When CuIn5Se8 in C2, monoclinic is calculated with r2SCAN with spin–orbit coupling, the r2SCAN band gap with spin-orbit coupling is 0.40 eV. As measured, CuIn5Se8 (phase not stated) has a band gap of 1.15 eV.

When NaMnSeS in Pmmn, orthorhombic is calculated with r2SCAN, the E_hull is 1 meV/atom, the cohesive energy is 3.52 eV atom⁻¹ and the calculated density is 3.87 g/cc.